Computed values

Task: estimate the DFT (PBE) result for ordered Ta0.5Nb0.5Ga3 [Cmme] (2:2 superlattice).
Answer: ΔHf -0.2 eV/atom

Q: What does DFT (PBEsol) give for NiPdCo [P3m1]?
A: The ΔHf is 0.1 eV/atom.

Q: What does rSCAN give for Al3Sn [I4/mmm] (remark: doubtful: it includes the strain energy of another functional's geometry)?
A: The ΔHf is 0.2 eV/atom.

Task: estimate the MACE-MPA-0 (machine-learned potential) result for tetragonal BaNi2As2 [I4/mmm].
Answer: ΔHf -0.7 eV/atom

Q: What does optB88-vdW give for NiCoHf [P-4m2] (2:2 superlattice) (remark: doubtful: it includes the strain energy of another functional's geometry)?
A: The ΔHf is -0.4 eV/atom.

Q: What does DFT (PBE) give for CoFeMn [I4mm] (remark: doubtful: the cells may be in different spin or electronic states, so their differences needn't come from the stated change)?
A: The ΔHf is 0.1 eV/atom.

Q: What does DFT (PBE) give for VS2 [I-42d]?
A: The ΔHf is -0.6 eV/atom.

Q: What does vdW-DF give for MoN [P6_3/mmc] (remark: doubtful: it includes the strain energy of another functional's geometry)?
A: The ΔHf is -0.5 eV/atom.
Measurements on MoN (phase not stated) find a formation enthalpy of -17 kcal/mol, or -0.369 eV/atom.

Q: What does SevenNet-l3i5 (machine-learned potential) give for SnAlNi2Cu3Ag [Pmm2] (2:2 superlattice)?
A: The ΔHf is -0.1 eV/atom.

Task: estimate the DFT (PBEsol) result for Ti4GaSn [P-3m1] (2 + 2 superlattice).
Answer: ΔHf -0.4 eV/atom

Task: estimate the DFT (PBEsol) result for Na6BiP [P-3m1] (2 + 2 superlattice).
Answer: ΔHf -0.3 eV/atom

Q: What does rSCAN give for CuLiClBr [Pm] (1:1 superlattice) (remark: doubtful: it includes the strain energy of another functional's geometry)?
A: The ΔHf is -1.2 eV/atom.